With rev-vdW-DF2, we obtain for Al(CH3CH(CH2)CH3)3 adsorbed on Al/Cu-terminated η2-CuAl(001) (axes b < c < a) (remark: this method missed its lab check on binding energies; a pose with a barely broken bond is lower; some starts fell apart, so it may be short-lived) an adsorption free energy in the harmonic approximation at 200 °C and 10 Pa of -0.08 eV, an adsorption free energy in the harmonic approximation at 300 °C and 10 Pa of 0.22 eV and an adsorption free energy in the harmonic approximation at 400 °C and 10 Pa of 0.52 eV.
Calculations on Al(iPr-amd)(C₂H₅)₂* on Ni₂Al₃(101̄1), Al termination (iPr-amd: N,N'-diisopropylacetamidinate) with r²SCAN+rVV10//rev-vdW-DF2 (remark: the same calculation in rev-vdW-DF2 missed its lab check on binding energies; some starts fell apart, so it may be short-lived) yield an adsorption free energy in the harmonic approximation at 200 °C and 10 Pa of -0.10 eV, an adsorption free energy in the harmonic approximation at 300 °C and 10 Pa of 0.28 eV and an adsorption free energy in the harmonic approximation at 400 °C and 10 Pa of 0.66 eV.